Calculated properties

| Crystal | Space group | Theory | Result |
|---|---|---|---|
| NiIn2PuO8 | C2/m | r²SCAN+U | volume 12.6 Å³ per atom |
| CsNO3 | Pmmn | DFT-r2SCAN | distance to the next valence band 0.00 eV |
| ZrPt9Zn2 | P4/mmm | DFT-r2SCAN | states at Fermi level with spin-orbit coupling 0.73 per eV per atom; cohesive energy with spin-orbit coupling 5.18 eV/atom |
| NiTaO4 | P2/c | r²SCAN+U | mean Bader charge (Ni) 1.54 e; mean Bader charge (Ta) 3.02 e; mean Bader charge (O) -1.14 e |
| BaSrGaGeN | P2_1/m | r²SCAN+rVV10 | bulk over shear modulus 1.55; longitudinal sound speed 4.22 km/s; transverse sound speed 2.48 km/s; mean sound speed 2.75 km/s; Debye temperature 281 K; minimum lattice thermal conductivity 0.60 W/(m K) |
| Ca5Pt4Au | P4/mmm | DFT-r2SCAN | interband ε2 (3 eV) 5.0; interband ε2 (5 eV) 4.1 |
| BaAg2SiF8 | P2/m | DFT-r2SCAN | r2SCAN gap without the coupling 2.70 eV |
| Ba2Sr3Mg2 | Cmmm | DFT-r2SCAN | quadrupole coupling size (Mg) 1.16 MHz; highest NQR line (Mg) 0.343 MHz |
| Rb3Cd2SbO6 | C2/m | DFT-r2SCAN | nearest neighbours (Sb–O) 2.04 Å; nearest neighbours (Cd–O) 2.35 Å; nearest neighbours (Rb–O) 2.77 Å |
| NaPuCl5 | C2/c | r²SCAN+rVV10 | sizes of spin moments (with spin-orbit coupling, Pu) 3.68 μB; net spin moment (with spin-orbit coupling) 3.85 μB per formula unit |
| Sc3TiN4 | Cmmm | DFT-r2SCAN | nearest neighbours (Ti–N) 2.15 Å; nearest neighbours (Sc–N) 2.21 Å |
| YNi3ZnB | P6/mmm | DFT-r2SCAN | nearest neighbours (Ni–B) 2.01 Å; nearest neighbours (Ni–Zn) 2.50 Å; nearest neighbours (Y–Ni) 2.89 Å; nearest neighbours (Y–Zn) 2.94 Å |
| CaAgSn2S4 | P2/m | DFT-r2SCAN | plasma frequency 2.73 eV; rms Fermi velocity 5.27 ×10⁵ m/s; resistivity times mean free path 37.3 ×10⁻¹⁶ Ω m²; lowest plasma frequency 2.42 eV; highest plasma frequency 2.96 eV; resistivity times mean free path along best axis 33.6 ×10⁻¹⁶ Ω m² |
| La2Al17 | R-3m | DFT-r2SCAN | formation energy -0.18 eV per atom |
| La3Ru2Zn | P4/mmm | DFT-r2SCAN | formation energy -0.19 eV per atom |
| KCaSmBr6 | P-31c | r²SCAN+rVV10 | electron mass (in the ab plane) 3.5 m_e; electron mass (along c) 11 m_e |
| K6V3Cl14 | P3 | r²SCAN+U+rVV10 | magnetic moment 0.30 μB per atom |
| Y2Pd9Sb | P4/mmm | DFT-r2SCAN | mean Bader basin volume (Y) 13.2 Å³; mean Bader basin volume (Pd) 17.6 Å³; mean Bader basin volume (Sb) 17.1 Å³ |
| zinc selenide (ZnSe) | R3m | DFT-r2SCAN | electrons per atom (filled shells, Zn 3d) 10; band centre from the valence band top (filled shells, Zn 3d) -6.42 eV; electrons per atom (filled shells, Se 4p) 5.2; band centre from the valence band top (filled shells, Se 4p) -2.49 eV |
| CsCaInS3 | Cmcm | r²SCAN+rVV10 | volume 29.5 Å³ per atom |
| La6CrO12 | R-3 | r²SCAN+SOC | valence spin splitting 0.00 meV; valence spin splitting coefficient α 0.00 eV Å; conduction spin splitting 0.00 meV; conduction spin splitting coefficient α 0.00 eV Å |
| Sc4RhPd2Zn | R-3m | DFT-r2SCAN | field gradient Vzz (Zn) 0.18 ×10²¹ V/m²; field gradient's asymmetry (Zn) 0.00; quadrupole coupling size (Zn) 0.526 MHz; highest NQR line (Zn) 0.158 MHz |
| BaAgZr2F11 | I4_1/a | r²SCAN shifted to the HSE06 gap | refractive index at 589 nm (across c) 1.60; refractive index at 589 nm (along c) 1.62 |
| Ti3Ta2Mo | P-1 | DFT-r2SCAN | states at Fermi level with spin-orbit coupling 1.28 per eV per atom |